Computed values

Within PET-OMat-S (machine-learned potential), TiCoGe [P-62m] (+3.6% biaxial strain in the (0001) plane) (remark: without LO-TO splitting) is found to have a highest phonon wavenumber at q = 0 (without LO–TO splitting) of 285 1/cm.
Within DFT-PBEsol, Nb5Ni [Cmmm] (remark: without LO-TO splitting) is found to have a highest phonon wavenumber at q = 0 (without LO–TO splitting) of 254 1/cm.
Within PET-OMat-S (machine-learned potential), WRu2Ni [I4/mmm] (remark: without LO-TO splitting) is found to have a highest phonon wavenumber at q = 0 (without LO–TO splitting) of 217 1/cm.
GaAlB2N4 [Cm] was studied in DFT-PBEsol (remark: without LO-TO splitting), where its highest phonon wavenumber at q = 0 (without LO–TO splitting) equals 990 1/cm.
Within DFT-r2SCAN, ZnHfN2 [I-42d] (+2.4% biaxial strain in the (001) plane, other dimensions held) (remark: without LO-TO splitting) is found to have a highest phonon wavenumber at q = 0 (without LO–TO splitting) of 729 1/cm.
Zr2CuH2 [I4/mmm] was studied in SevenNet-0 (machine-learned potential) (remark: without LO-TO splitting), where its highest phonon wavenumber at q = 0 (without LO–TO splitting) equals 1011 1/cm.
Within SevenNet-l3i5 (machine-learned potential), CdSnCl6 [R-3] (remark: without LO-TO splitting) is found to have a highest phonon wavenumber at q = 0 (without LO–TO splitting) of 284 1/cm.
Within PET-OMat-S (machine-learned potential), Na2RbPS4 [I-42m] (remark: without LO-TO splitting) is found to have a highest phonon wavenumber at q = 0 (without LO–TO splitting) of 515 1/cm.
Within SevenNet-l3i5 (machine-learned potential), Li2SrPbP2 [P-3m1] (remark: without LO-TO splitting) is found to have a highest phonon wavenumber at q = 0 (without LO–TO splitting) of 332 1/cm.
CdRh2Al [Fm-3m] (on the lattice of CdRh2In) was studied in HISS (remark: without LO-TO splitting), where its highest phonon wavenumber at q = 0 (without LO–TO splitting) equals 201 1/cm.
Within DFT-r2SCAN, Cd4HgO5 [I4/m] (remark: without LO-TO splitting) is found to have a highest phonon wavenumber at q = 0 (without LO–TO splitting) of 386 1/cm.
Within PET-OMAD-S (machine-learned potential), AgPdSn [R-3m] (remark: without LO-TO splitting) is found to have a highest phonon wavenumber at q = 0 (without LO–TO splitting) of 213 1/cm.
Zn5S3Te2 [C2] was studied in Stillinger-Weber (force field) (remark: without LO-TO splitting), where its highest phonon wavenumber at q = 0 (without LO–TO splitting) equals 439 1/cm.
Within MEAM (force field), CoPt8 [I4/mmm] (at 5 GPa) (remark: without LO-TO splitting) is found to have a highest phonon wavenumber at q = 0 (without LO–TO splitting) of 193 1/cm.
Within r2SCAN+rVV10, nickel perrhenate [P-3m1] (+1% biaxial strain in the (0001) plane) (remark: without LO-TO splitting) is found to have a highest phonon wavenumber at q = 0 (without LO–TO splitting) of 1037 1/cm.
Within vdW-DF3-opt2, RbBaCO3F [P-6m2] (remark: without LO-TO splitting) is found to have a highest phonon wavenumber at q = 0 (without LO–TO splitting) of 1362 1/cm.